DFT results

At the DFT (LDA) level, TaMoRu3Co3 (space group P-4m2) shows a density of states within about 0.2 eV of the Fermi level of 0.947 states/eV per atom.
According to LDA (VWN), TiFe4Ir (space group F-43m, #216) (spins parallel) has a density of states within about 0.2 eV of the Fermi level of 1.330 states/eV per atom, a spin polarisation near the Fermi level of -1.15 % and a largest spin moment on one atom of 1.504 μB.